{"compound": "FeB-type TiSi(010) slab", "space_group": "Pnma", "system": "5.4 Å film", "method": "r2SCAN", "surface energy per unit area [J/m²]": 1.99}
{"compound": "TiSi₃C₄(112̄0) slab", "space_group": "P3m1", "system": "6.3 Å film", "method": "PBEsol", "surface energy per unit area [J/m²]": 2.44}
{"compound": "TiZrN(100) slab", "space_group": "Pmn2₁", "system": "7.9 Å film", "method": "RPBE", "remark": "doubtful: it includes the strain energy of another functional's geometry", "surface energy per unit area [J/m²]": 2.05}
{"compound": "orthorhombic tridymite (SiO2)", "space_group": "C2221", "system": "(110) surface, 4.4 Å film", "method": "non-SCC DFTB (tight binding)", "surface energy per unit area [J/m²]": 0.71, "expt.": "SiO2 (amorphous): mean surface energy = 0.26 J/m² (296 K, total surface energy, anhydrous, heat of solution)"}
{"compound": "TaSi2", "space_group": "I4/mmm", "system": "(001) surface, 4.1 Å film", "method": "r2SCAN", "remark": "doubtful: it includes the strain energy of another functional's geometry", "surface energy per unit area [J/m²]": 2.07}
{"compound": "PtPd3Ni2Si3", "space_group": "Amm2", "system": "(010) surface, 5.3 Å film", "method": "PBEsol", "surface energy per unit area [J/m²]": 2.15}
{"compound": "akimotoite (MgSiO₃)", "space_group": "R3̄", "system": "(112̄0) surface plane, 4.7 Å film", "method": "LDA", "surface energy per unit area [J/m²]": 1.64}
{"compound": "V₂CaO₆(010) slab", "space_group": "C2/m", "system": "3.7 Å film", "method": "PBE", "surface energy per unit area [J/m²]": 0.34}
{"compound": "Al₂V₃TiC₂(112̄0) slab", "space_group": "P3m1", "system": "4.4 Å film", "method": "r2SCAN", "remark": "doubtful: it includes the strain energy of another functional's geometry", "surface energy per unit area [J/m²]": 2.74}
{"compound": "Ta2WCN2", "space_group": "Amm2", "system": "(010) surface, 17.5 Å film", "method": "r2SCAN", "surface energy per unit area [J/m²]": 3.58}
{"compound": "SnAgLi₂(110) slab", "space_group": "Fm3̄m", "system": "6.7 Å film", "method": "revPBE", "remark": "doubtful: it includes the strain energy of another functional's geometry", "surface energy per unit area [J/m²]": 0.49}
{"compound": "MoHfAs₄(010) slab", "space_group": "Cm", "system": "10.1 Å film", "method": "PBEsol", "surface energy per unit area [J/m²]": 1.65}
{"compound": "Ni₂BaP₂(101) slab", "space_group": "I4/mmm", "system": "7.5 Å film", "method": "MACE-MPA-0 (machine-learned potential)", "surface energy per unit area [J/m²]": 0.83}
{"compound": "Al₂PSb(112̄0) slab", "space_group": "R3m", "system": "12.4 Å film", "method": "PBEsol", "remark": "doubtful: it includes the strain energy of another functional's geometry", "surface energy per unit area [J/m²]": 0.62}
{"compound": "Cu(311) slab", "system": "12.8 Å film", "method": "PET-MAD-S 1.6 (machine-learned potential)", "surface energy per unit area [J/m²]": 1.86, "expt.": "Cu (Fm-3m): mean surface energy = 1.72 J/m² (solid at melting point)"}
{"compound": "MgInAlO4", "space_group": "R3m", "system": "(11-20) surface, 8.2 Å film", "method": "MACE-MPA-0+D3(BJ) (machine-learned potential)", "surface energy per unit area [J/m²]": 1.42}
{"compound": "HgMgTe₂(112̄0) slab", "space_group": "R3m", "system": "9.2 Å film", "method": "revTPSS", "remark": "doubtful: it includes the strain energy of another functional's geometry", "surface energy per unit area [J/m²]": 0.21}
{"compound": "CaHCl", "space_group": "P63/mmc", "system": "(11-20) surface, 3.8 Å film", "method": "PW91", "remark": "doubtful: it includes the strain energy of another functional's geometry", "surface energy per unit area [J/m²]": 0.42}
{"compound": "monoclinic SnCu₂S₃(010) slab", "system": "5.8 Å film", "method": "r2SCAN", "surface energy per unit area [J/m²]": 0.50}
{"compound": "NbNaS₂(101̄0) slab", "space_group": "P6₃/mmc", "system": "14.8 Å film", "method": "PBE", "surface energy per unit area [J/m²]": 1.20}
{"compound": "Ga₃P₂As(010) slab", "space_group": "Imm2", "system": "17.8 Å film", "method": "revPBE", "remark": "doubtful: it includes the strain energy of another functional's geometry", "surface energy per unit area [J/m²]": 0.67}
{"compound": "SnPd₂Li(110) slab", "space_group": "Fm3̄m", "system": "8.9 Å film", "method": "r2SCAN", "surface energy per unit area [J/m²]": 0.96}
{"compound": "Al₂InMgSi₂(100) slab", "space_group": "Pmn2₁", "system": "6.0 Å film", "method": "PBE", "remark": "doubtful: it includes the strain energy of another functional's geometry", "surface energy per unit area [J/m²]": 0.60}
{"compound": "MoWO₅(010) slab", "space_group": "Amm2", "system": "7.5 Å film", "method": "PET-OMat-S (machine-learned potential)", "surface energy per unit area [J/m²]": 0.72}
{"compound": "IrNiCuAl3", "space_group": "P4mm", "system": "(110) surface, 8.4 Å film", "method": "PBE", "surface energy per unit area [J/m²]": 1.42}
{"compound": "R-Nb₂O₅(100) slab", "system": "12.9 Å film", "method": "MACE-MPA-0 (machine-learned potential)", "surface energy per unit area [J/m²]": 0.71}
{"compound": "Mo₂ZrN₃(010) slab", "space_group": "Cmc2₁", "system": "15.0 Å film", "method": "r2SCAN", "surface energy per unit area [J/m²]": 1.87}
{"compound": "YRbS₂(112̄0) slab", "space_group": "R3̄m", "system": "8.2 Å film", "method": "PBEsol", "remark": "doubtful: it includes the strain energy of another functional's geometry", "surface energy per unit area [J/m²]": 0.63}
{"compound": "Si₃CGe₂(112̄0) slab", "space_group": "P3m1", "system": "5.4 Å film", "method": "PBE", "remark": "doubtful: it includes the strain energy of another functional's geometry", "surface energy per unit area [J/m²]": 0.67}
{"compound": "Al3PAs2", "space_group": "Cc", "system": "(010) surface, 17.9 Å film", "method": "PBE", "remark": "doubtful: it includes the strain energy of another functional's geometry", "surface energy per unit area [J/m²]": 0.83}
{"compound": "Zn₃SO₂(110) slab", "space_group": "Cmc2₁", "system": "10.2 Å film", "method": "r2SCAN", "surface energy per unit area [J/m²]": 0.72}
{"compound": "Cd₄As₂S(112̄0) slab", "space_group": "P3m1", "system": "8.9 Å film", "method": "PET-OMat-S (machine-learned potential)", "surface energy per unit area [J/m²]": 0.15}